[r²SCAN] InGaZnO4 in the amorphous phase, O atom (bonded to 1 In and 2 Ga; 3.22 Å from the defect) at interstitial H (charge +1; as a hydroxyl; nearest metals In at 2.5 Å, In at 2.7 Å, Ga at 2.7 Å, Ga at 2.9 Å and In at 3.1 Å) (remark: such values missed their lab check; a learned potential made the glass): quadrupole coupling C_Q of ¹⁷O = 5.52 MHz, field-gradient asymmetry η = 0.66